First-principles data

formula; space group; case; method; surface energy σ [J m⁻²]
(010) HfZrN surface; Cmmm; film thickness 15.4 Å; PBE; 2.11
MoPt2-type VPt2; Immm; (010) surface, 9.6 Å film; MEAM (force field); 2.70